Task: estimate the optPBE-vdW result for a neutral N interstitial in Sc3Zn2Ga (space group P-3m1) (36-atom cell, from the pure elements) (remark: doubtful: it includes the strain energy of another functional's geometry).
Answer: defect formation enthalpy ΔHf -1.85 eV